First-principles data

* orthorhombic SnSi2Ge3 in Imm2, (010) slab, 12.1 Å film, hydrogen-capped: r²SCAN electron affinity 3.4 eV